Simulation summary

Compound; System; Functional; Remark; Result
CCH2CH2C adsorbed on Ir(111) precovered with 5.8 O per nm²; 1.03 nm² cell; optB88-vdW//rev-vdW-DF2; the same calculation in rev-vdW-DF2 missed its lab check on clean surfaces; "formation energy with CH₄(g) and H₂(g) as reference states 3.59 eV; change in adsorption energy relative to the clean surface (positive = weaker binding) 0.82 eV"
Hf(CH₃NCH₂) adsorbate on the Hf/N-terminated HfN(100) facet; -; r2SCAN+rVV10//rev-vdW-DF2; "the same calculation in rev-vdW-DF2 missed its lab check; the program warned about an electronic state"; formation energy ΔEf with respect to solid hafnium and gaseous CH₄, NH₃ and H₂ 2.29 eV
cyclo-[CH(SiH₂)CHCHCHCH] on Si-terminated TaSi₂(101̄2); -; rev-vdW-DF2; this method missed its lab check; formation energy E_f with respect to gaseous SiH₄, CH₄ and H₂ 3.94 eV
an N vacancy near the interface of Si3N4 on Si(111); 2.9 Å into the amorphous Si3N4 from interface 2, at a site bonded to 3 Si, Fermi level at the VBM of Si, against N2 molecules; DFT (r2SCAN); "one site in one model; includes a wider rearrangement of the stack; not checked against measurements"; formation energy (q = -1) 2.36 eV
amorphous gallium zinc oxide (1:5 Ga:Zn) with one O replaced by F; O site originally coordinated by Ga (1.84 Å) and three Zn (1.96, 2.06, 2.15 Å), EF at the CBM, referenced to ½F₂ and ½O₂; HISS; "a learned potential made the glass; not checked against measurements; one site in one model"; defect formation energy, q = +1 0.11 eV
adsorbed CH₃CH(CH₃)C(CH₃)CH₃ on Ru(101̄5); -; r2SCAN+rVV10//rev-vdW-DF2; the same calculation in rev-vdW-DF2 missed its lab check; formation energy with CH₄(g) and H₂(g) as reference states 2.77 eV
CH₂CHCH₂ adsorbate on the Al/Ni-terminated NiAl(110) facet; -; optB88-vdW//rev-vdW-DF2; the same calculation in rev-vdW-DF2 missed its lab check; formation energy with CH₄(g) and H₂(g) as reference states 2.88 eV
cyclo[CCH2CH2CHCHCH2CH2CH] adsorbed on Al-terminated θ-CuAl2(001); -; r2SCAN+rVV10//rev-vdW-DF2; the same calculation in rev-vdW-DF2 missed its lab check; formation energy with CH₄(g) and H₂(g) as reference states 8.16 eV
interstitial N₂ molecule in a-InGaZnO of composition In:Ga:Zn = 1:1:4; next to a void, where at charge 0 it settles as molecular N₂, both N atoms lacking metal bonds, Fermi level at the bottom of the conduction band, N₂ gas as the reference state; HISS; "a learned potential made the glass; not checked against measurements; without dispersion; one site in one model"; defect formation energy, q = 0 1.13 eV
interstitial O₂ molecule in a-InGaZnO of composition In:Ga:Zn = 2:1:3; at a site beside a void where it rests at charge 0 as a triplet O2 molecule, with O bonded to Zn at 2.32 Å, and O bonded to Zn at 2.35 Å, Fermi level at the conduction band minimum, against O2 gas; DD-PBE0; "a learned potential made the glass; not checked against measurements, and a related check on crystals missed; without dispersion; one site in one model"; "defect formation energy, q = -1 0.77 eV; defect formation energy, q = -2 -0.46 eV"
SiHCl₂* on TiSi₂(131) (C54 phase, Si/Ti termination, cell with a < b < c); -; RPBE//rev-vdW-DF2; "the same calculation in rev-vdW-DF2 missed its lab check; some starts fell apart, so it may be short-lived"; formation energy E_f with respect to gaseous HCl, SiH₄ and H₂ -2.38 eV
O₂ as a molecular interstitial in an amorphous oxide with cation composition In:Ga = 1:2; located by a void, where at net charge 0 it sits as triplet molecular O₂, one end forming a 2.26 Å Ga–O bond and the other O free of metal bonds, electron chemical potential at the CBM, referred to gaseous O₂; HSE06 (relaxed in HSE06); "a learned potential made the glass; not checked against measurements, and a related check on crystals missed; without dispersion; one site in one model"; "defect formation energy, q = 0 1.83 eV; defect formation energy, q = -1 0.54 eV; defect formation energy, q = -2 0.06 eV"
AlCl4 adsorbed on Al/Co-terminated CoAl(110); -; rev-vdW-DF2; "this method missed its lab check; a bond is so stretched that an adsorbate may be little more than its pieces; some starts fell apart, so it may be short-lived"; formation energy referenced to solid Al and gas-phase HCl and H₂ -6.56 eV
SiH₂Br* on ScSi(010) (Sc/Si termination, cell with c < a < b); -; RPBE//rev-vdW-DF2; "the same calculation in rev-vdW-DF2 missed its lab check; a bond is so stretched that an adsorbate may be little more than its pieces; some starts fell apart, so it may be short-lived"; formation energy E_f with respect to gaseous SiH₄, HBr and H₂ -1.92 eV
Mo(OH)Cl2 adsorbed on Mo/N-terminated β-Mo2N(001); -; optB88-vdW//rev-vdW-DF2; "the same calculation in rev-vdW-DF2 missed its lab check; some starts fell apart, so it may be short-lived"; formation energy ΔEf with respect to solid molybdenum and gaseous HCl, H₂O and H₂ -4.14 eV
Ta(CO)3 adsorbed on Al-terminated Al3Ta(110); -; rev-vdW-DF2; this method missed its lab check; formation energy ΔEf with respect to solid tantalum and gaseous CH₄, H₂O and H₂ 4.50 eV